Calculated properties

Within r2SCAN, LuMoGe (space group Amm2) is found to have a volume of 18.9 Å³ per atom.
Within r2SCAN, Ca2Si3S (space group R-3m) is found to have an energy above competing phases of 23 meV/atom, a cohesive energy of 4.54 eV/atom and a states at Fermi level of 0.06 per eV per atom.